Calculated properties

ordered Na2Se0.75S0.25 (Pm-3m, cubic) was studied in DFT-HSE06, where its theoretical band gap equals 3.10 eV.